Computed values

* protolytic elimination of HCl from WO(CH3O)Cl3 + CH3OH to form WO(CH3O)2Cl2 in the gas phase: ωB97X-D3(BJ) length of the new tungsten–oxygen bond in the first reaction product 1.85 angstrom, Mayer bond order of the new W-O bond in the first product 1.18, Hirshfeld stockholder charge on the first product's tungsten atom 0.77 e, r(H–Cl) for the bond formed in the second product 1.28 angstrom, H-Cl Mayer BO (bond formed, product 2) 0.99
* protolytic elimination of HF from WO(OH)3F + H2O to form WO(OH)4 in the gas phase: ωB97X-D3(BJ) length of the new tungsten–oxygen bond in the first reaction product 1.90 angstrom, Mayer bond order of the new W-O bond in the first product 1.10, Hirshfeld stockholder charge on the first product's tungsten atom 0.90 e, r(H–F) for the bond formed in the second product 0.93 angstrom, H-F Mayer BO (bond formed, product 2) 0.97